With HISS, we obtain for As substituting for O in alpha-quartz silica [#154] (N↑ − N↓ equivalent to 0 μB at q = +3 and 1 μB at q = +2) (remark: it has rearranged away from the named sites; an unsure charge correction; a lower state was found; this method missed its lab check) a (3+/2+) thermodynamic transition level above the valence band edge of 1.83 eV and a (3+/2+) thermodynamic transition level below the conduction band edge of 7.15 eV.
Calculations on substitutional P on the Te site in freestanding 2H-MoTe$_2$ monolayer with dielectric-dependent range-separated hybrid r2SCAN (remark: such values missed their lab check) yield a (1+/0) thermodynamic transition level above the valence band edge of 0.22 eV, a (1+/0) thermodynamic transition level below the conduction band edge of 1.68 eV, a vacuum-aligned ε(+1/0) of -5.18 eV, a (0/1-) thermodynamic transition level above the valence band edge of 0.87 eV, a (0/1-) thermodynamic transition level below the conduction band edge of 1.03 eV and a vacuum-aligned ε(0/-1) of -4.53 eV.